r²SCAN gives Ga₄Ni₆Sr (No. 187) a hyperbolic spectral bandwidth Δ(ħω) of 0.00 eV and an avg. Im ε_inter for λ from 800 to 2500 nm of 42. r²SCAN predicts that CaGeSi (No. 12) has a density of states at the Fermi energy of 0.18 per eV per atom. r²SCAN gives Ti₂NiAg₂Se₆ (No. 162) a zz component of the Ag electric-field-gradient tensor in its principal axis system of -1.63 ×10²¹ V/m², an EFG asymmetry (Ag) of 0.00, a zz component of the Ni electric-field-gradient tensor in its principal axis system of -0.78 ×10²¹ V/m², an EFG asymmetry (Ni) of 0.00, a Ni quadrupolar coupling constant CQ (absolute value) of 3.06 MHz and a highest-frequency Ni NQR line of 1.53 MHz. r²SCAN predicts that Zn5Al3 (Cmmm) has a hyperbolic spectral bandwidth Δ(ħω) of 0.00 eV and an avg. Im ε_inter for λ from 800 to 2500 nm of 22.